InGaZnO4 (amorphous, low density, 5.53 g/cm³), Zn atom (bonded to 4 O; 2.48 Å from the defect) at interstitial H (charge -1; as a hydroxyl; nearest metals Zn at 2.5 Å, Zn at 2.5 Å, Zn at 2.7 Å, Zn at 3.2 Å and Zn at 3.6 Å)
functional: r2SCAN meta-GGA
remark: such values missed their lab check; a learned potential made the glass; it may ionize in a larger cell; metals trap two of the electrons, and in HSE06 such forms are almost never as stable as charge +1; includes a lasting rearrangement of the glass
quadrupole coupling C_Q of ⁶⁷Zn: 9.6 MHz
field-gradient asymmetry η: 0.77